Within harmonic transition-state theory on optB88-vdW//rev-vdW-DF2, the reaction Al(CH3CH(CH2)CH3)(dmap)* → Al(dmap)* + CH3CH(CH2)CH3* on Al/Ni-terminated NiAl(110) (dmap: 1-dimethylamino-2-propoxide) (remark: the same calculation in rev-vdW-DF2 missed its lab check on barriers) is found to have a decadic logarithm of the forward rate coefficient in s⁻¹ at 200 °C of 1.0, a decadic logarithm of the forward rate coefficient in s⁻¹ at 300 °C of 3.0, a decadic logarithm of the forward rate coefficient in s⁻¹ at 400 °C of 4.5 and a 300 °C reverse rate constant per site at unit coverages, log10(k/s⁻¹) of 10.3. Within harmonic transition-state theory on RPBE//rev-vdW-DF2, the reaction Ru(dmpd)* + H* → Ru* + Hdmpd* on Ru(10-15) (Hdmpd: 2,4-dimethyl-1,3-pentadiene, dmpd: 2,4-dimethylpentadienyl) (remark: the saddle is only one stage's, and another may be higher; DFT didn't follow the whole path) is found to have a log10 of the forward rate constant in s⁻¹ at 200 °C, per site at unit coverages of -2.5, a log10 of the forward rate constant in s⁻¹ at 300 °C, per site at unit coverages of 0.1, a log10 of the forward rate constant in s⁻¹ at 400 °C, per site at unit coverages of 2.0 and a 300 °C reverse rate constant per site at unit coverages, log10(k/s⁻¹) of 2.6. Within harmonic transition-state theory on r2SCAN+rVV10//rev-vdW-DF2, the reaction Mo(N(CH3)2)2* → Mo(CH3NCH2)(N(CH3)2)* + H* on Mo(110) (remark: the same calculation in rev-vdW-DF2 missed its lab check on barriers) is found to have a decadic logarithm of the forward rate coefficient in s⁻¹ at 200 °C of 5.3, a decadic logarithm of the forward rate coefficient in s⁻¹ at 300 °C of 6.5, a decadic logarithm of the forward rate coefficient in s⁻¹ at 400 °C of 7.4 and a 300 °C reverse rate constant per site at unit coverages, log10(k/s⁻¹) of -2.0. Within harmonic transition-state theory on rev-vdW-DF2, dissociation of adsorbed AlH<sub>2</sub>(N(CH<sub>3</sub>)<sub>3</sub>) into adsorbed AlH(N(CH<sub>3</sub>)<sub>3</sub>) and an adsorbed H atom on the (111) surface of Ir (remark: this method missed its lab check on barriers) is found to have a decadic logarithm of the forward rate coefficient in s⁻¹ at 200 °C of 12.3, a decadic logarithm of the forward rate coefficient in s⁻¹ at 300 °C of 12.5 and a decadic logarithm of the forward rate coefficient in s⁻¹ at 400 °C of 12.6. Within harmonic transition-state theory on RPBE//rev-vdW-DF2, the splitting of surface-bound C<sub>6</sub>H<sub>6</sub> into surface-bound cyclo[CCHCHCHCHCH] and one H adatom on the (211) face of rhodium is found to have a decadic logarithm of the forward rate coefficient in s⁻¹ at 200 °C of 1.3, a decadic logarithm of the forward rate coefficient in s⁻¹ at 300 °C of 3.5, a decadic logarithm of the forward rate coefficient in s⁻¹ at 400 °C of 5.0, a 300 °C reverse rate constant per site at unit coverages, log10(k/s⁻¹) of 7.2 and a log10 of the reactive sticking probability at 300 °C of -5.4. Within harmonic transition-state theory on RPBE//rev-vdW-DF2, the reaction AlH2(CH3)* → AlH(CH3)* + H* on Al-terminated γ-TiAl(110) is found to have a decadic logarithm of the forward rate coefficient in s⁻¹ at 200 °C of 12.3, a decadic logarithm of the forward rate coefficient in s⁻¹ at 300 °C of 12.3, a decadic logarithm of the forward rate coefficient in s⁻¹ at 400 °C of 12.3, a 300 °C reverse rate constant per site at unit coverages, log10(k/s⁻¹) of 8.8 and a log10 of the reactive sticking probability at 300 °C of 0.0. bond scission in CHCCHCHC* giving CCHCHC* and CH* on C49-TiSi<sub>2</sub>(021) terminated by Si atoms (lattice constants a < c < b) was studied in harmonic transition-state theory on optB88-vdW//rev-vdW-DF2 (remark: the same calculation in rev-vdW-DF2 missed its lab check on barriers; the barrier may be too low, as DFT didn't follow the whole path), where its decadic logarithm of the forward rate coefficient in s⁻¹ at 200 °C equals -2.7, its decadic logarithm of the forward rate coefficient in s⁻¹ at 300 °C equals 0.2, its decadic logarithm of the forward rate coefficient in s⁻¹ at 400 °C equals 2.1 and its 300 °C reverse rate constant per site at unit coverages, log10(k/s⁻¹) equals -1.8. the reaction Mo(OH)* + H* → Mo* + H2O* on Mo/N-terminated β-Mo2N(001) was studied in harmonic transition-state theory on RPBE//rev-vdW-DF2 (remark: the saddle is only one stage's, and another may be higher; a much lower path may exist; DFT didn't follow the whole path), where its log10 of the forward rate constant in s⁻¹ at 200 °C, per site at unit coverages equals -12.2, its log10 of the forward rate constant in s⁻¹ at 300 °C, per site at unit coverages equals -8.0, its log10 of the forward rate constant in s⁻¹ at 400 °C, per site at unit coverages equals -5.1 and its 300 °C reverse rate constant per site at unit coverages, log10(k/s⁻¹) equals 6.4. Within harmonic transition-state theory on optB88-vdW//rev-vdW-DF2, the reaction cyclo[CCHCHCHCH]* → CHCHCHCHC* on Al/Ir-terminated IrAl(110) (remark: the same calculation in rev-vdW-DF2 missed its lab check on barriers) is found to have a decadic logarithm of the forward rate coefficient in s⁻¹ at 200 °C of 3.8, a decadic logarithm of the forward rate coefficient in s⁻¹ at 300 °C of 5.4, a decadic logarithm of the forward rate coefficient in s⁻¹ at 400 °C of 6.5 and a log₁₀ of the backward rate constant k<sub>b</sub> (s⁻¹) at 300 °C of 8.3. TiI4* + AlCl3* → AlCl3I* + TiI3* on Al3Ti(110) (Al termination) was studied in harmonic transition-state theory on RPBE//rev-vdW-DF2 (remark: the program warned about an electronic state; only an estimate, as no saddle converged), where its log10 of the forward rate constant in s⁻¹ at 200 °C, per site at unit coverages equals -4.1, its log10 of the forward rate constant in s⁻¹ at 300 °C, per site at unit coverages equals -1.1, its log10 of the forward rate constant in s⁻¹ at 400 °C, per site at unit coverages equals 1.0 and its 300 °C reverse rate constant per site at unit coverages, log10(k/s⁻¹) equals 2.4. the reaction SiH<sub>3</sub>F(a) → SiH<sub>3</sub>(a) + F(a) on PtSi(011), Si termination, b < a < c axis convention was studied in harmonic transition-state theory on r2SCAN+rVV10//rev-vdW-DF2 (remark: the same calculation in rev-vdW-DF2 missed its lab check on barriers), where its decadic logarithm of the forward rate coefficient in s⁻¹ at 200 °C equals 6.5, its decadic logarithm of the forward rate coefficient in s⁻¹ at 300 °C equals 7.4, its decadic logarithm of the forward rate coefficient in s⁻¹ at 400 °C equals 8.0, its 300 °C reverse rate constant per site at unit coverages, log10(k/s⁻¹) equals -6.3 and its log10 of the reactive sticking probability at 300 °C equals -5.1. Within harmonic transition-state theory on RPBE//rev-vdW-DF2, CHOH_ads → COH_ads + H_ads on silicon-terminated NiSi<sub>2</sub>(111) is found to have a decadic logarithm of the forward rate coefficient in s⁻¹ at 200 °C of -1.5, a decadic logarithm of the forward rate coefficient in s⁻¹ at 300 °C of 1.0, a decadic logarithm of the forward rate coefficient in s⁻¹ at 400 °C of 2.8 and a 300 °C reverse rate constant per site at unit coverages, log10(k/s⁻¹) of 5.6. Within harmonic transition-state theory on RPBE//rev-vdW-DF2, the reaction CH3CH* + O* → CH3C* + OH* on Cu(111) is found to have a log10 of the forward rate constant in s⁻¹ at 200 °C, per site at unit coverages of 4.6, a log10 of the forward rate constant in s⁻¹ at 300 °C, per site at unit coverages of 6.1, a log10 of the forward rate constant in s⁻¹ at 400 °C, per site at unit coverages of 7.2 and a 300 °C reverse rate constant per site at unit coverages, log10(k/s⁻¹) of 2.2. Within harmonic transition-state theory on rev-vdW-DF2, the elementary step Ta(CH<sub>3</sub>O)<sub>3</sub>(NH<sub>3</sub>)(ad) → Ta(CH<sub>3</sub>O)<sub>2</sub>(NH<sub>3</sub>)(ad) + CH<sub>3</sub>O(ad) on ε-TaN(10-11) terminated by N atoms (remark: this method missed its lab check on barriers) is found to have a decadic logarithm of the forward rate coefficient in s⁻¹ at 200 °C of 10.1, a decadic logarithm of the forward rate coefficient in s⁻¹ at 300 °C of 11.0, a decadic logarithm of the forward rate coefficient in s⁻¹ at 400 °C of 11.7 and a 300 °C reverse rate constant per site at unit coverages, log10(k/s⁻¹) of 4.5. Ti(NH<sub>2</sub>)Cl(ads) → Ti(NH<sub>2</sub>)(ads) + Cl(ads) on TiN(100) with mixed N/Ti termination was studied in harmonic transition-state theory on r2SCAN+rVV10//rev-vdW-DF2 (remark: the same calculation in rev-vdW-DF2 missed its lab check on barriers), where its decadic logarithm of the forward rate coefficient in s⁻¹ at 200 °C equals -5.5, its decadic logarithm of the forward rate coefficient in s⁻¹ at 300 °C equals -2.3, its decadic logarithm of the forward rate coefficient in s⁻¹ at 400 °C equals -0.1 and its 300 °C reverse rate constant per site at unit coverages, log10(k/s⁻¹) equals 10.5. Within harmonic transition-state theory on RPBE//rev-vdW-DF2, the reaction HCl* → Cl* + H* on Al-terminated θ-CuAl2(001) precovered with 9.6 Cl per nm² (simulation cell of 1.46 nm² in the surface plane) (remark: the surface itself rearranges; the layer has a lower arrangement that the search missed; may include a further rebuilding of the surface) is found to have a decadic logarithm of the forward rate coefficient in s⁻¹ at 200 °C of 3.3, a decadic logarithm of the forward rate coefficient in s⁻¹ at 300 °C of 4.8 and a decadic logarithm of the forward rate coefficient in s⁻¹ at 400 °C of 5.8.